First-principles data

an O vacancy near the interface of SiO2 on Si0.5Ge0.5(001) strained to Si, 0.9 Å into the Si0.5Ge0.5 from interface 1, total charge +1, reaction: Si-H-Si → Si-Si + H on a nearby anion
functional: r2SCAN + harmonic transition-state theory
remark: one path at one site in one model; only H's modes are counted; no tunnelling; not checked against measurements
forward-rate isotope ratio, H over D, at T = 125 °C: 1.7
forward-rate isotope ratio, H over D, at T = 400 °C: 1.5
kH/kD for the reverse reaction at 125 °C: 5.5
kH/kD for the reverse reaction at 400 °C: 2.8

Ti substituting for Ru at the metastable form of the coincidence interface of RuAl(110) with O-terminated α-quartz SiO2(0001), substitution at the most open Ru site, coverage one solute per 1.26 nm², 10 and 6 surface cells matched, relative rotation 0°, SiO2 strained 1.1% and -1%
functional: DFT (r2SCAN)
remark: not checked against measurements; an idealized interface, with no sites tried inside the SiO2; the partner has distorted; the clean interface may be only metastable; the host has moments that may be an artifact; the interface was relaxed in a higher electronic state
solute binding energy relative to a substitutional site in bulk RuAl, negative if bound: -2.98 eV

SiOCH, modeled as methylated amorphous SiO2 with 2.8 Si-CH3 and 1.4 OH per nm², reaction O-[C6H15Si]* + Ru(EtCp)2 → O-Ru(EtCp)* + [C6H15Si]EtCp (Ru(EtCp)2 = bis(ethylcyclopentadienyl)ruthenium) at a full inhibitor layer of butyl(dimethylamino)dimethylsilane (bound by SiMe2(nBu)(NMe2) + H* → SiC6H15* + C2H7N; 0.7 per nm²), lateral cell area 1.45 nm², under 10 Pa of gas
functional: transition-state theory on optB88-vdW//r2SCAN+rVV10
remark: not checked against measurements; a higher saddle may lie on the way; from a constrained structure, not a true saddle; one patch of a glass that a learned potential made; the slab may have a lower form; with estimated vibrations
log10 of the surface reaction rate constant relative to the adsorbed state, k in s⁻¹, T = 250 °C: -21.6

clean Co(0001) surface, reacted SiH2Cl2 (split into Cl2Si (on Co) and 2 × H (on Co)), at a coverage of 1.19/nm²
functional: r2SCAN on r2SCAN+rVV10 geometries
remark: other products may be lower
work function of the adsorbate-covered surface: 5.09 eV

Nb_Pt defect in a free-standing 1T-PtSe2 monolayer
functional: r2SCAN+rVV10
stable charge state at midgap Fermi level: 0.00 e

wurtzite-structure Al0.75Sc0.25N containing 4.17 at.% magnesium and 4.17 at.% zirconium relative to total cations, zero stress, one Al32Sc12Zr2Mg2N48 special quasirandom structure (SQS)
functional: DFT (PBEsol)
open-circuit LA velocity along c, vL^D: 8.54 km/s

clean Ru(0001) surface, RuO4 adsorbed on a full inhibitor layer of acetylacetone (enol) (bound by Hacac → C5H7O2* + ½ H2; 2.5 per nm²), lateral cell area: 1.57 nm²
functional: transition-state theory on optB88-vdW//r2SCAN+rVV10
remark: not checked against measurements; its electronic state is in doubt; with estimated vibrations
Arrhenius activation energy for molecular desorption (250 °C): 1.54 eV
150 °C rate constant for desorption as the intact molecule, as log10(k/s⁻¹): -0.7
250 °C rate constant for desorption as the intact molecule, as log10(k/s⁻¹): 2.9
350 °C rate constant for desorption as the intact molecule, as log10(k/s⁻¹): 5.2

silver–tin neutral-atom pair in isolation, lowest state found, referenced to the free atoms
functional: scalar-relativistic PBE0
remark: not checked against measurements
interaction energy ΔE_int at 0.35 Å: 8931.3 eV
interaction energy ΔE_int at 0.4 Å: 6170.9 eV
interaction energy ΔE_int at 0.45 Å: 4466.2 eV
interaction energy ΔE_int at 0.5 Å: 3328.9 eV
interaction energy ΔE_int at 0.6 Å: 1896.1 eV
interaction energy ΔE_int at 0.7 Å: 1088.9 eV

CH3C(C)CH2 adsorbed on Si-terminated Mo5Si3(110)
functional: rev-vdW-DF2
net Bader charge of the adsorbate: -1.69 e
ΔΦ (after minus before adsorption) at one adsorbate per 1.01 nm²: -0.46 eV
highest harmonic vibrational frequency of the adsorbate: 3016 cm^-1

gas-phase reaction W(NtBu)2F2 → W(NtBu)2F + F
functional: a collision-limit estimate on r2SCAN-D4//PBE0-D3(BJ)
remark: not checked against measurements
log10 k∞ (s⁻¹), upper bound, 200 °C: -45.1
log10 k∞ (s⁻¹), upper bound, 300 °C: -34.0
log10 k∞ (s⁻¹), upper bound, 400 °C: -26.3

clean W(110) surface, reaction [C2H3O2]* + Mo(PhEt)2 → [C2H3O2]Mo(PhEt)* + PhEt (Mo(PhEt)2 = bis(ethylbenzene)molybdenum) at a full inhibitor layer of acetic acid (bound by AcOH → C2H3O2* + ½ H2; 7.4 per nm²), lateral cell area 1.48 nm², under 10 Pa of gas
functional: transition-state theory on optB88-vdW//r2SCAN+rVV10
remark: not checked against measurements; from a constrained structure, not a true saddle; with estimated vibrations
common logarithm of the net per-site reaction rate in s⁻¹ at 150 °C, competition from other reactions ignored: -13.7
common logarithm of the net per-site reaction rate in s⁻¹ at 250 °C, competition from other reactions ignored: -11.6
common logarithm of the net per-site reaction rate in s⁻¹ at 350 °C, competition from other reactions ignored: -10.2

wurtzite-structure Al0.67Sc0.33N containing 2.08 at.% magnesium and 2.08 at.% titanium relative to total cations, no applied stress, one quasirandom Al30Sc16TiMgN48 supercell, single-domain homogeneous reversal by way of the h-BN-type structure
functional: r2SCAN+rVV10
average displacement of the anions with respect to the cations: 1.031 Å
effective anion charge averaged over the switching path: -3.03 e

Zr-doped SrTiO3 perovskite (6 Zr replacing Ti per 8 f.u.), single SQS, zero stress, space group P21, pseudocubic axes with a ≤ b ≤ c
functional: DFT (PBEsol)
remark: not checked against measurements; the cell is polar, so this may be a frozen ferroelectric's response; omits the quantum motion that keeps real SrTiO3 non-polar; includes local shifts around the defects
ionic contribution to the polarization based on formal charges: 6.4 μC cm⁻²

oxygen vacancy (V_O) in a-Ga2O3
functional: DFT (r2SCAN)
remark: a learned potential made the glass; not checked against measurements; the RPA puts such levels lower in energy
σ over samples of E(+2/0), each charge state at its most stable site: 0.15 eV

pristine mixed-dimer-terminated InP(001)-2×4, reaction H2S(g) → SH* + H* (dissociative adsorption; SH goes to the In atom and H to the P atom) at the two atoms of one dimer (bare In and bare P), 2.77 nm² slab cell
functional: transition-state theory on ωB97M-V//r2SCAN+rVV10
remark: r2SCAN+rVV10 missed its lab check on barriers
log10 of the gas-surface reaction rate in s⁻¹ per free site at a reactant gas pressure of 1 Torr and 400 °C: 2.1
log10 of the gas-surface reaction rate in s⁻¹ per free site at a reactant gas pressure of 1 Torr and 550 °C: 2.2
log10 of the gas-surface reaction rate in s⁻¹ per free site at a reactant gas pressure of 1 Torr and 700 °C: 2.4
lg(k/s⁻¹), adsorbed state → TS, at 400 °C: 7.9
lg(k/s⁻¹), adsorbed state → TS, at 550 °C: 8.5
lg(k/s⁻¹), adsorbed state → TS, at 700 °C: 9.0

sublimation Ti2(C4H11N)4(NtBu)2Cl4(s) → Ti2(C4H11N)4(NtBu)2Cl4(g) (C4H11N has SMILES CC(C)(C)N), molecular crystal, space group P21/c, Z = 2 in the primitive cell
functional: rev-vdW-DF2
remark: this method missed its lab check on differences between like compounds; this functional's sublimation energies depend on the pseudopotentials
static sublimation energy without vibrational contributions: 216.4 kJ mol⁻¹
ΔH_sub(298 K) estimated as ΔE_static − 2RT: 211.5 kJ mol⁻¹
rigid-molecule static sublimation energy (in-crystal molecular geometry): 228.9 kJ mol⁻¹
energy change upon gas-phase geometry optimization of a molecule extracted from the crystal: -12.5 kJ mol⁻¹

m-hafnium dioxide, C in an interstitial position (C_i), charge +1, spin 1/2, about C1 symmetry, nucleus: O with 1 C at 1.41 Å and 3 Hf at 2.16 to 2.32 Å, 1.41 Å from the atom with the most spin
functional: PBEsol on HSE06 geometries
isotropic ¹⁷O HFCC: -6.63 MHz
¹⁷O dipolar hyperfine coupling T (A∥ = a_iso + 2T): -14.5 MHz
eQV_zz/h at the ¹⁷O nucleus: -6.26 MHz
Voronoi atomic spin population ρ: 0.092 electrons

antipolar orthorhombic (Pbca) ZrO2 with Ti on 6.25% of the cation sites, stress-free, one quasi-random Zr30Ti2O64 cell
functional: r2SCAN+rVV10
mean atomic charge of Ti from Bader analysis: 2.36 e
mean atomic charge of Zr from Bader analysis: 2.69 e
mean atomic charge of O from Bader analysis: -1.33 e

water attack on GeH(SiH3)(OH)–H (molecular model of SiGe) with Ge–H bond scission in the aqueous phase, microsolvated by 3 additional waters, in pure water, direct adduct-free channel
functional: ωB97M-V/SMD//B3LYP-D4
remark: this method missed its lab check; ωB97M-V's barriers for Ge and SiGe are far above those from measured etch rates
overall free-energy barrier ΔG‡ (25 °C, largest climb from the reactants or any earlier minimum): 161.7 kJ mol⁻¹
log10 of the per-bond transition state theory rate in s⁻¹ at 25 °C in pure H2O: -15.5

lithium–silicon neutral-atom pair in isolation, lowest state found, referenced to the free atoms
functional: scalar-relativistic r2SCAN
remark: not checked against measurements
interaction energy ΔE_int at 0.25 Å: 697.3 eV
interaction energy ΔE_int at 0.3 Å: 500.1 eV
interaction energy ΔE_int at 0.35 Å: 370.4 eV
interaction energy ΔE_int at 0.4 Å: 276.4 eV
interaction energy ΔE_int at 0.45 Å: 207.1 eV
interaction energy ΔE_int at 0.5 Å: 156.1 eV

gaseous SCl2, name: sulfur dichloride
functional: CCSD(T)//ωB97X-D3(BJ)
AIE: 9.49 eV
adiabatic electron affinity Eea: 2.00 eV

Br⁻ formation via the gas-phase ion-pair process BeBr + e → Br⁻ + Be⁺ + e
functional: B2GP-PLYP-D3(BJ)//ωB97X-D3(BJ)
remark: not checked against measurements
reaction threshold energy from thermochemistry at 0 K: 8.98 eV

diamond (carbon), substitutional Au (Au_C), lowest formation energy configuration for each q
functional: hybrid DFT (HSE06)
defect relaxation volume for q = 0: 15.3 Å^3
biaxial strain coefficient of the formation energy, (001) plane, tensile strain positive, charge state q = 0: -789 meV/%
slope of defect formation energy vs. axial tensile strain, uniaxial stress in the [110] direction, q = 0: -391 meV/%

CH2CHC adsorbed on the Si-terminated (10-11) surface of hexagonal MoSi2
functional: rev-vdW-DF2
minimum bond length from adsorbed-species carbon to surface silicon: 1.92 Å
minimum bond length from adsorbed-species carbon to surface molybdenum: 2.24 Å
r_max(C–C), adsorbate-internal bonds: 1.48 Å
d(C–H) in the adsorbate: 1.10 Å